DFT results

RuIn2 [P4/mmm, #123] by LDA → DOS near EF (about ±0.4 eV) 0.482 states/eV per atom
Sc6PAs5 [C2/m], Te substituting for As (site 3 of 3), 1 in 20 by r²SCAN+SOC → DOS near EF (about ±0.4 eV) 0.129 states/eV per atom
Sc3FeIn3Ge2 [P31m] by LDA → DOS near EF (about ±0.4 eV) 0.614 states/eV per atom
W2Ru3Co3 [P-6m2, #187], neutral W-on-Co antisite, 24-atom cell by HISS → DOS near EF (about ±0.4 eV) 0.469 states/eV per atom
Au4AgCu2 [Pbam, #55], neutral Cu-on-Ag antisite, 28-atom cell by HSE03 → DOS near EF (about ±0.4 eV) 0.255 states/eV per atom
ordered W0.6875Mo0.3125 [Pm, #6], neutral W vacancy (site 3 of 8), 32-atom cell by BEEF-vdW → DOS near EF (about ±0.4 eV) 0.522 states/eV per atom
Sn3Si4C3 [P1] by HSE12s → DOS near EF (about ±0.4 eV) 0.159 states/eV per atom
Ba2Tb2Co4O11 [Pmmm, #47] by r2SCAN → DOS near EF (about ±0.4 eV) 0.573 states/eV per atom, spin polarisation in the vicinity of the Fermi level -61.46 %, largest single-site spin moment (m_max) 5.939 Bohr magnetons
Ca2PtAl3 [P6_3/mmc, #194], neutral Ca vacancy, 36-atom cell by r2SCAN → DOS near EF (about ±0.4 eV) 0.367 states/eV per atom
Sc3Rh2Pt [P4/mmm, #123], Ti on the Sc site (next to 4 Pt and 4 Rh), 16.7% Ti by LAK → DOS near EF (about ±0.4 eV) 0.648 states/eV per atom
HfCuAl2 [P4/mmm, #123], neutral Hf vacancy, 32-atom cell by r²SCAN+SOC → DOS near EF (about ±0.4 eV) 0.389 states/eV per atom
Ca6RhPt [P-31c, #163] by MS-PBEl → DOS near EF (about ±0.4 eV) 0.544 states/eV per atom
SrMg6La5 [C2/m, #12], neutral La vacancy (site 2 of 3), 24-atom cell by TASK → DOS near EF (about ±0.4 eV) 0.926 states/eV per atom
IrCoCu2Al6 [P3m1, #156] by BLYP → DOS near EF (about ±0.4 eV) 0.277 states/eV per atom
MgLa2Y [C2/m, #12], neutral Y vacancy, 32-atom cell by PBEsol → DOS near EF (about ±0.4 eV) 1.259 states/eV per atom
Ta2AlC MAX phase [P63/mmc], Ir substituting for Ta, 1 in 16 by MS0 → DOS near EF (about ±0.4 eV) 0.347 states/eV per atom